Simulation summary

The etch step (*Ge)SiH2F + HF(g) → *GeH + SiH2F2(g) (HF breaking the last Si-Ge back bond) on Ge(111), with one H on each top Ge atom (1.25 nm² cell) was studied in HSE06-D3(BJ)//r2SCAN+rVV10 with a ωB97M-V cluster correction (remark: not checked against measurements), where its binding energy of the reactant to the surface (negative if bound) equals -0.27 eV, its E_rxn (non-interacting products minus non-interacting reactants) equals -1.14 eV, its adsorbed product complex energy with respect to the isolated reactants equals -1.28 eV and its energy required to desorb the volatile reaction product equals 0.14 eV.
The reaction O-SiH2(NEt2)* + OH → O-SiH(NEt2)(OH)* + H (ligand's substitution by a radical; following O-H* + SiH2(NEt2)2 → O-SiH2(NEt2)* + HNEt2; the grafted Si is bonded to one O of the surface) on low-cristobalite SiO₂(101) with 4.9 single silanol groups per square nanometre (1.63 nm² surface cell) was studied in ωB97M-V//r2SCAN+rVV10 with a CCSD(T) cluster correction (remark: not checked against measurements; an electron probably moves on adsorption; the surface has already gained unpaired spins), where its binding energy before reaction (negative if bound) equals -2.13 eV.
The ligand transfer F* + Si(CH3)3(NMe2) → NMe2* + SiF(CH3)3, which hands NMe2 to a top Al atom (originally bonded to 5 F) on α-AlF3(01-12) at its fivefold site (1.92 nm² cell) was studied in ωB97M-V//r2SCAN+rVV10 (remark: not checked against measurements), where its initial-state adsorption energy E_ads (negative values indicate binding) equals -1.56 eV, its final-state energy before desorption, relative to the separated reactants equals -0.65 eV and its energy of the separated products relative to the separated reactants, in the most stable surface configuration found equals 0.07 eV.
The reaction OH* + N2H4 → NHNH2* + H2O (surface group's replacement) on hydroxylated (110) face of rutile SnO₂ with 4.7 terminal OH and 4.7 bridging OH per nm² (1.29 nm² surface cell) was studied in r2SCAN+rVV10 (remark: not checked against measurements; sensitive to the slab's thickness), where its binding energy before reaction (negative if bound) equals -0.68 eV, its energy of the separated products relative to the separated reactants, at the best site found equals -0.06 eV and its product-complex energy relative to the separated reactants (products adsorbed, not yet desorbed) equals -0.27 eV.
Within r2SCAN+rVV10, the ligand transfer F* + SiCl2(CH3)2 → Cl* + SiFCl(CH3)2, which hands Cl to a top Ca atom (originally bonded to 7 F) on CaF₂(111) slab (1.52 nm² surface cell) (remark: not checked against measurements) is found to have an initial-state adsorption energy E_ads (negative values indicate binding) of -0.48 eV, an energy of the separated products relative to the separated reactants of -0.66 eV, a final-state energy before desorption, relative to the separated reactants of -1.22 eV and a desorption energy of the gaseous reaction product of 0.56 eV.
Within r2SCAN+rVV10, the reaction Si-H* + Ti(NMe2)4 → Si-Ti(NMe2)3* + HNMe2 (ligand exchange on a hydrogen-ended surface) on Si₀.₅Ge₀.₅(100)(2×1)-H with all dimer atoms singly H-terminated (1.22 nm² surface cell) (remark: not checked against measurements; one random arrangement of the alloy) is found to have a binding energy before reaction (negative if bound) of -0.64 eV, a reaction energy with both reactants and products at infinite separation of -0.13 eV, a product-complex energy relative to the separated reactants (products adsorbed, not yet desorbed) of -0.25 eV and an energy cost of desorbing the gaseous product from the surface of 0.12 eV.
Within RPBE//r2SCAN+rVV10, the ligand transfer F* + SiCl2(CH3)2 → Cl* + SiFCl(CH3)2, which hands Cl to a top Ga atom (originally bonded to 6 F) on sixfold-coordinated site on GaF₃(01-12) (2.01 nm² surface cell) (remark: not checked against measurements) is found to have an initial-state adsorption energy E_ads (negative values indicate binding) of 0.13 eV, an energy of the separated products relative to the separated reactants of -0.53 eV, a final-state energy before desorption, relative to the separated reactants of -0.58 eV and a desorption energy of the gaseous reaction product of 0.05 eV.
Within ωB97M-V//r2SCAN+rVV10, the ligand transfer F* + Al(CH3)3 → CH3* + AlF(CH3)2, which hands CH3 to a top Zr atom (originally bonded to 6 F; already with 1 CH3 in place of as many F) on beta-ZrF₄ (100) (1.54 nm² surface cell) (remark: not checked against measurements) is found to have an initial-state adsorption energy E_ads (negative values indicate binding) of -1.11 eV, a final-state energy before desorption, relative to the separated reactants of -0.74 eV and an energy of the separated products relative to the separated reactants, in the most stable surface configuration found of 0.41 eV.